{"compound": "orthorhombic InAsSe", "space_group": "Pnma", "method": "vdW-DF-cx", "net magnetization [μB/atom]": 0.0}
{"compound": "GaSnO3", "space_group": "P-31m", "method": "r²SCAN", "net magnetization [μB/atom]": 0.0}
{"compound": "tetragonal ZrV2Al4", "space_group": "I4/mmm", "method": "r²SCAN", "net magnetization [μB/atom]": 0.0}
{"compound": "monoclinic La2MgTiO6", "space_group": "P21/c", "method": "HSE", "net magnetization [μB/atom]": 0.0}
{"compound": "rhombohedral ordered Hg0.5Zn0.5Se0.5S0.5", "space_group": "R3m", "method": "HSE06+D3", "net magnetization [μB/atom]": 0.0}
{"compound": "tetragonal Ca2Zn7Ga", "space_group": "P-4m2", "method": "r²SCAN", "net magnetization [μB/atom]": 0.0}
{"compound": "monoclinic Mo2SbS2", "space_group": "P21/m", "method": "r²SCAN", "net magnetization [μB/atom]": 0.0}
{"compound": "9R-BaGeO3", "method": "HSE", "net magnetization [μB/atom]": 0.0}
{"compound": "AgAl2AsSe2", "space_group": "I-4m2", "method": "r2SCAN+rVV10", "net magnetization [μB/atom]": 0.0}
{"compound": "tetragonal CuMg2AlSe4", "space_group": "I-4", "method": "HSE", "net magnetization [μB/atom]": 0.0}
{"compound": "YSc2Pd3", "space_group": "P4/mmm", "method": "r²SCAN", "net magnetization [μB/atom]": 0.0}
{"compound": "orthorhombic TaGa2", "space_group": "Cmcm", "method": "optB86b-vdW", "net magnetization [μB/atom]": 0.0}
{"compound": "monoclinic CuV4O11", "space_group": "Cm", "method": "r2SCAN+U", "remark": "the magnetic order is undecided", "net magnetization [μB/atom]": 0.1}
{"compound": "cubic UOsGa3", "space_group": "Pm-3m", "method": "r²SCAN", "net magnetization [μB/atom]": 0.1}
{"compound": "orthorhombic HfTa2C", "space_group": "Cmmm", "method": "r²SCAN", "net magnetization [μB/atom]": 0.0}
{"compound": "ScCrMn", "space_group": "Amm2", "method": "r²SCAN", "net magnetization [μB/atom]": 0.0}
{"compound": "tetragonal Sc3Si2", "space_group": "P4/mbm", "method": "r2SCAN+rVV10", "remark": "the magnetic order is undecided", "net magnetization [μB/atom]": 0.1}
{"compound": "hexagonal LaPd2In", "space_group": "P63/mmc", "method": "r²SCAN", "net magnetization [μB/atom]": 0.0}
{"compound": "monoclinic Rb2ThMo3O12", "space_group": "C2/c", "method": "r2SCANh", "net magnetization [μB/atom]": 0.0}
{"compound": "chalcopyrite CuGaTe2", "method": "HSE", "net magnetization [μB/atom]": 0.0}
{"compound": "rhombohedral RbBS2", "space_group": "R-3c", "method": "r²SCAN", "net magnetization [μB/atom]": 0.0}
{"compound": "Heusler Ni2TiIn", "method": "revTPSS", "net magnetization [μB/atom]": 0.0}
{"compound": "cubic Cs2NaAsBr6", "space_group": "Fm-3m", "method": "r2SCAN+rVV10", "net magnetization [μB/atom]": 0.0}
{"compound": "monoclinic MgAuF5", "space_group": "C2/c", "method": "r²SCAN", "net magnetization [μB/atom]": 0.0}